Crystal, Space group, Case, Functional, Remark, Mean atomic volume [A^3/atom]
V6RhGa, Pm-3, -0.75% biaxial strain in the (110) plane, PET-OMAD-S (machine-learned potential), -, 13.0
Ti4PdPtNi2Si4, Pm, -, MACE-MPA-0 (machine-learned potential), -, 15.8
monoclinic Ti2CN, "C2/m, monoclinic", uniaxial strain ε = +1.5% along [100], GFN1-xTB (tight binding), -, 9.6
tetragonal Lu3Co2Zn, "P4/mmm, tetragonal", -, GAM, -, 20.1
cubic NbRuCoAl, "F-43m, cubic", -, GGA-PBEsol, -, 13.7
monoclinic Ti8C2N3, "C2/m, monoclinic", -, GFN1-xTB (tight binding), -, 11.5
tetragonal Ru2AgNiAl4, "P4mm, tetragonal", -, optB88-vdW, -, 14.0
hexagonal VNiSi, "P63/mmc, hexagonal", -, GGA-PBEsol, -, 11.7
orthorhombic MnFe4Ni3, "Pmm2, orthorhombic", -, GGA-PBEsol, doubtful, 10.6
monoclinic Cd4Zn2S3Te3, "Cm, monoclinic", ε_biax = +0.5% in the (001) plane, PET-OMat-S (machine-learned potential), -, 28.9
monoclinic Ba2InSbP, "P21/m, monoclinic", at 0.5 gigapascals, PET-OMat-S (machine-learned potential), -, 36.3
Nb4Ge3, I4/mmm, -, PET-OMat-S (machine-learned potential), -, 17.3